Calculated properties

crystal, symmetry, case, functional, mean atomic volume [Å3/atom]
Sc₂GaSb, No. 63, uniaxially strained by -2.4% along [001], CHGNet 0.3.0 (machine-learned potential), 22.9